First-principles data

Within HSE06 hybrid DFT, the As-Zn pair (As$_{\mathrm{N}}$–Zn$_{\mathrm{Ga}}$) in GaN (in its lowest form at each charge) (remark: the spin is unsure; it may have changed its form; not checked against measurements) is found to have a thermodynamic transition level ε(+1/0) relative to the valence band maximum under +2% biaxial strain in the (001) plane of 0.370 eV. interstitial O in amorphous In-Ga-Zn oxide (In:Ga:Zn = 2:1:1) (at a site where it rests at charge 0 as a peroxide ion, with O bonded to Ga at 2.01 Å, In at 2.18 Å, and O bonded to In at 2.20 Å, In at 2.21 Å, In at 2.60 Å, Fermi level at the conduction band minimum, against ½O2) was studied in DD-PBE0 (remark: a learned potential made the glass; not checked against measurements, and a related check on crystals missed; one site in one model; includes a lasting rearrangement of the glass), where its formation energy at charge -2 equals -1.46 eV. rock salt ZnO with Na on 25% of the cation sites and Al on 25% of the cation sites (stress-free, one quasi-random Zn24Na12Al12O48 cell) was studied in DFT-LDA (remark: the same calculation in r2SCAN+rVV10 missed its lab check), where its total energy difference with respect to the wurtzite phase equals -57.5 meV per formula unit. Interstitial H in wurtzite BeO [P63mc] (net spin 1 μB at charge 0 and 0 μB at charge -1) was studied in r2SCAN + one-dimensional multiphonon theory with HSE06 coupling (remark: one charge is never the lowest (negative U); other routes probably dominate; such values missed their lab check badly, and real capture can be far faster), where its hole-capture cross section of the -1 charge state at room temperature, direct multiphonon process equals 1.2e-16 cm². Within HSE06 on r2SCAN geometries, an In atom (bonded to 6 O at 2.11 to 2.26 Å) in a-InGaO (In:Ga = 2:1) (defect-free, quenched sample 8) (remark: such values missed their lab check, which had only other elements; a learned potential made the glass) is found to have a ¹¹⁵In quadrupolar coupling constant C_Q of 120 MHz. Within HSE06 hybrid DFT, oxygen interstitial near the heterointerface of an amorphous SiO$_{2}$ film on amorphous InGaZnO$_{4}$ (4.7 Å into the amorphous InGaZnO4 from interface 1, bonded to 1 Ga + 1 In + 1 O at charge +2, bonded to 2 Ga + 2 In at charge -2) (remark: one site in one model; a metastable level; includes a wider rearrangement of the stack; not converged with the cell's size; this method missed its lab check) is found to have a -1/-2 CTL referenced to the VBM of amorphous InGaZnO$_{4}$ of 1.31 eV, a CTL (-1/-2) depth below the a-InGaZnO$_{4}$ CBM of 1.32 eV, a -1/-2 CTL referenced to the VBM of amorphous SiO$_{2}$ of 1.66 eV and a CTL (-1/-2) depth below the a-SiO$_{2}$ CBM of 5.81 eV. Within HSE06 hybrid DFT, Sn on Si's site next to interstitial Li in α-quartz SiO2 [P3221] (charge 0, spin 1/2, about C1 symmetry, nucleus: Li with 4 O at 1.83 to 2.00 Å and 1 Si at 2.59 Å, part of the defect, 2.9 Å from the atom with the most spin) is found to have a ⁷Li A-tensor eigenvalue with the smallest absolute value of -0.17 MHz, an intermediate-magnitude principal component of the ⁷Li HFC tensor of 0.51 MHz and a ⁷Li A-tensor eigenvalue with the largest absolute value of 2.86 MHz. Within r2SCAN meta-GGA, Hf at the (11-21)[1-100] symmetric tilt grain boundary in hcp Ru (one solute atom per 0.84 nm²) (remark: this method missed its lab check) is found to have an energy change on moving the solute from a substitutional site in bulk Ru to the most stable segregation site of -0.50 eV. A surface O atom (bonded to H and 3 Y; 0.3 Å below the adsorbate-free surface's top heavy atom) beside reacted SiMe3Cl (split into C3H9Si (on O) and Cl (on Y)) on hydroxylated bixbyite Y$_{2}$O$_{3}$(111) surface with 3.1 bridging OH groups per nm² (coverage 0.52 per nm²) was studied in r2SCAN on r2SCAN+rVV10 geometries (remark: other products may be lower), where its ground-state q$_{Bader}$(O) equals -1.41 e and its final-state partial charge on O from Bader analysis, including the charge of the core hole equals -1.03 e. Within rev-vdW-DF2, CH$_{2}$CHCH* → CHCHCH* + H* on Ir(100) (remark: not checked against measurements) is found to have a reaction energy with each species adsorbed separately of -0.57 eV. An ordered monolayer of the amine C6H7N (R-NH2 → RNH2*, R = phenyl) on clean wurtzite ZnO(10$\bar{1}$0) (2.98 molecules per nm², 1 per cell) was studied in r2SCAN+rVV10 on rev-vdW-DF2 geometries (remark: this kind of calculation missed its lab check; such changes were mostly too negative), where its work function change upon coating (vacuum level shift, no band bending) equals -1.50 eV. a free-standing wurtzite (P6_3mc) ZnO(0001) slab with 7 cation layers (2×2 cell, with 2 × (OH⁻ added on the positive face and H⁺ added on the negative face), doped with 1 Ga for Zn and 1 N for O per 36 Å² cell, dopants in the outermost cation layer at the polarization's negative face) was studied in r2SCAN+rVV10 (remark: not checked against measurements), where its dopant-induced mean bond-vector change of cation layer 7 (layers counted from the polarization's positive face) equals 0.15 angstrom. polar o-Hf$_{0.75}$Zr$_{0.25}$O$_{2}$ with 6.25% of the cations replaced by Sr and 3.12% of the O sites left vacant as compensation (stress-free, one quasi-random Hf23Zr7Sr2O62 cell) was studied in HSE06 on r2SCAN+rVV10 geometries (remark: not checked against measurements), where its calculated bandgap (counting any defect levels) equals 5.09 eV. Within ωB97M-V//ωB97X-D3(BJ), the product-side complex on the gas-phase ligand-exchange pathway from SiF$_{4}$ + AlI$_{3}$ to SiF$_{3}$I + AlFI$_{2}$ (singlet) (remark: not checked against measurements) is found to have an enthalpy relative to the separated reactants at 298 K of 5.5 kJ mol⁻¹. Within HSE06 ΔSCF on r2SCAN+rVV10 geometries, a Cl atom (in ClHf; bonded to Hf) of the adsorbed product of the step O-H* + (O)2HfCl2* → (O)3HfCl* + HCl (earlier: HfCl4 binds at O-H and loses Cl as HCl, then the grafted group loses Cl as HCl to another O-H) on hydroxylated monoclinic HfO2(001), with 7.6 bridging OH per nm² (coverage 0.95 per nm²) (remark: its lab check passed, but had no case like this; the product may have lower forms) is found to have a binding energy E$_{b}$ of the chlorine 2p3/2 level with respect to the vacuum level of the surface without adsorbates (calibrated to one measured line) of 203.62 eV. an O vacancy near the interface of Al2O3 on Al0.25Ga0.75N(0001) (0.8 Å into the amorphous Al2O3 from interface 1, the Ga face, (0001), of Al0.25Ga0.75N against Al2O3, at a site bonded to 2 Al + 1 Ga) was studied in HISS (remark: one site in one model; a metastable level in HSE06; the same calculation in HSE06 missed its lab check), where its energy of the +1/0 transition level relative to the valence-band edge of Al$_{0.25}$Ga$_{0.75}$N equals 2.56 eV. Within r2SCAN meta-GGA, vacancy-mediated migration of Cr in NbN [P$\bar{6}$m2, #187] (on Nb's site, paired with a vacancy of Nb) (remark: this method missed its lab check) is found to have an activation energy for diffusion with a frozen-in vacancy concentration of 2.21 eV. Within RPBE, diffusion of the Si self-interstitial along the coincidence interface of tetragonal MoSi2(110) with bcc Ta(110) (matched at 3:7 surface cells, rotated by 24.7°, Ta strained by 1.4% and -3.1%) (remark: the same calculation in r2SCAN missed its lab check; an idealized interface) is found to have a migration barrier in the easiest direction minus the bulk's, plus the segregation energy of -2.37 eV. Within optB86b-vdW on r2SCAN geometries, vacancy-mediated migration of Ta in Mo$_{2}$C [Pbcn, #60] (on Mo's site, paired with a vacancy of Mo, axes a < c < b, rich limits set by the pure elements or spontaneous vacancies, ignoring other compounds) (remark: the same calculation in r2SCAN missed its lab check; diffusion in real samples may be far faster) is found to have a diffusion activation energy at the equilibrium vacancy concentration under Mo-rich conditions of 5.36 eV and a diffusion activation energy at the equilibrium vacancy concentration under C-rich conditions of 5.08 eV. Within optB86b-vdW, a bilayer of GaSe-type GaInS2 (S-Ga-In-S from the bottom) on HfSe2 in AbC BccB stacking (sites lettered from the bottom, anions in capitals, strained to a common lattice) (remark: not checked against measurements) is found to have an energy of the valence band top measured from the vacuum level above of -5.983 eV and a conduction-band minimum (CBM) measured from the upper-surface vacuum level of -5.508 eV. Within r2SCAN meta-GGA, interstitial Ar in YAG (Y3Al5O12) [Ia-3d] (remark: the guest may have taken a host atom's site; this charge state isn't settled) is found to have a Bader charge on Ar for defect charge state q = +3 of -0.06 e. Within r2SCAN meta-GGA, N on Si's site at the coherent twin boundary on (111) in Si [Fd-3m] (charge 0, with its carrier, as in a heavily doped crystal) is found to have a magnetic moment of N at the site nearest the fault plane of 0.06 Bohr magnetons and a μ(N) far from the fault of 0.06 Bohr magnetons. a cluster of 4 Ta atoms on a MoTe$_{2}$ monolayer (unreacted with the surface) was studied in rev-vdW-DF2 (remark: the same calculation in r2SCAN+rVV10 missed its lab check; the flat form isn't level), where its ΔE(upright or heaped − flat-lying) equals -0.69 eV. a regular Si-O bond near the SiO$_{2}$/Si(001) interface (0.7 Å into the amorphous SiO2 from interface 1, total charge 0, reaction: Si-O + NH3 → Si-NH2 + H-O) was studied in RPBE (remark: one path at one site in one model; the bonds that change differ from those named; not checked against measurements), where its reaction energy equals 1.75 eV.